Calculated properties

Within DFT (PBEsol), the solute element Si at the (111)-oriented free surface of Ir (Fm3̄m) (Si_ad bound to the close-packed B-step with a triangular microfacet, one adatom per 8.1 Å step length, non-reconstructed (332) vicinal slab, 12.5 Å terraces) is found to have a Δz above the unrelaxed step-edge atoms of -0.31 Å, a Δx from the unrelaxed step edge (+x towards the lower terrace) of 2.07 Å and a closest Si-Ir contact of 2.36 Å.
The solute element Pt at the (111)-oriented free surface of Cu (Fm3̄m) (stepped (557) surface, no reconstruction, close-packed A steps separated by 12.4 Å terraces, one topmost-layer Cu replaced by Pt every 7.6 Å along the bottom of the step) was studied in DFT (PBEsol), where its Δz above the unrelaxed step-edge atoms equals -1.97 Å, its Δx from the unrelaxed step edge (+x towards the lower terrace) equals 1.52 Å and its closest Pt-Cu contact equals 2.52 Å.
The Cl adatom on the (111) surface of Rh (Fm3̄m) (Cl adsorbed in a threefold fcc hollow at the close-packed B step (triangular microfacet), coordinated to 2 edge and 1 terrace Rh, one adsorbate every 8.0 Å along the step, unreconstructed stepped (332) with 12.3 Å wide terraces) was studied in DFT (PBEsol), where its Δz above the unrelaxed step-edge atoms equals 1.74 Å, its Δx from the unrelaxed step edge (+x towards the lower terrace) equals -0.69 Å and its closest Cl-Rh contact equals 2.38 Å.
Within DFT (PBEsol), the O adatom on the (110) surface of W (Im3̄m) (O adsorbed at the step and coordinated to 2 W at its edge and 1 W at its base, on unreconstructed stepped (5 4 1̄) with 11.6 Å terraces and steps parallel to [11̄1], one O every 8.2 Å along the step) is found to have a Δz above the unrelaxed step-edge atoms of 0.08 Å, a Δx from the unrelaxed step edge (+x towards the lower terrace) of 1.23 Å and a closest O-W contact of 1.99 Å.
The solute Fe on the (111) surface of Pt (Fm-3m) (unreconstructed, with the B step (close-packed, with a triangular microfacet), on the vicinal (332) surface with terraces 12.8 Å wide, one Fe per 8.3 Å of step, with Fe in place of a top-layer Pt atom at the step's foot) was studied in DFT (PBEsol), where its Δz above the unrelaxed step-edge atoms equals -2.18 Å, its Δx from the unrelaxed step edge (+x towards the lower terrace) equals 0.91 Å and its closest Fe-Pt contact equals 2.68 Å.
Within DFT (PBEsol), the solute Au on the (110) surface of Mo (Im-3m) (unreconstructed, with the step along [1-11], on the vicinal (5 4 -1) surface with terraces 11.5 Å wide, one Au per 8.1 Å of step, with Au attached to the step as an adatom) is found to have a Δz above the unrelaxed step-edge atoms of -0.09 Å, a Δx from the unrelaxed step edge (+x towards the lower terrace) of 2.47 Å and a closest Au-Mo contact of 2.64 Å.